Computed values

With r2SCAN meta-GGA, we obtain for the (11-1) surface plane of monoclinic MgTeO4 (P2/c, No. 13) a surface energy of 0.97 J/m2.
With r2SCAN meta-GGA, we obtain for the (110) surface of La12Ni6Ga (Im-3) (no spin) a surface energy of 0.85 J/m2.
Calculations on the (011) surface plane of monoclinic Sr2P2Se6 (P21/c, No. 14) with r2SCAN meta-GGA yield a surface energy of 0.25 J/m2.
With r2SCAN meta-GGA, we obtain for the (331) surface plane of cubic SnPd2Pa (Fm-3m, No. 225) a surface energy of 1.30 J/m2.
Calculations on the (210) surface plane of RhMn3N antiperovskite with r2SCAN meta-GGA yield a surface energy of 1.87 J/m2.
Calculations on the (101) surface plane of double perovskite CuSr2TeO6 with r2SCAN meta-GGA (remark: perhaps lowered by a distortion) yield a surface energy of 1.34 J/m2.
Calculations on the (130) surface plane of C49 TiSi2 (Cmcm, No. 63) with r2SCAN meta-GGA yield a surface energy of 1.73 J/m2.
Calculations on the (332) surface plane of tetragonal FeNb4P (I422, No. 97) with r2SCAN meta-GGA yield a surface energy of 2.46 J/m2.
With r2SCAN meta-GGA, we obtain for the (011) surface plane of orthorhombic Al2Ca2O5 (Ima2, No. 46) (remark: may be polar) a surface energy of 1.70 J/m2.
With r2SCAN meta-GGA, we obtain for the (100) surface plane of monoclinic Ga2Si2O7 (P21/c, No. 14) a surface energy of 0.76 J/m2.
With r2SCAN meta-GGA, we obtain for the (0001) surface of Ti3AlC2 (P63/mmc) a surface energy of 2.12 J/m2.
Calculations on the (010) surface plane of orthorhombic CaSiN2 (Cmce, No. 64) with r2SCAN meta-GGA yield a surface energy of 0.78 J/m2.
With r2SCAN meta-GGA, we obtain for the (10-10) surface plane of wurtzite CdS a surface energy of 0.42 J/m2.
Calculations on the (40-1) surface plane of beta-TeI with r2SCAN+rVV10 yield a surface energy of 0.17 J/m2.
With r2SCAN meta-GGA, we obtain for the (0001) surface plane of trigonal Ti3C2H (P-3m1, No. 164) a surface energy of 1.14 J/m2.
Calculations on the (0001) surface plane of trigonal ZrCs2F6 (P-3m1, No. 164) with r2SCAN meta-GGA yield a surface energy of 0.16 J/m2.